1. tetragonal silver aluminum ditelluride (space group #122), element: Ag: the filling of voids (r²SCAN) incorporated Ag content x (atoms/f.u.) 4